Simulation summary

## silver pyrovanadate (space group Pbca)
r2SCAN0 results
lattice constant a: 10.759 Å
lattice constant b: 14.125 Å
lattice constant c: 18.773 Å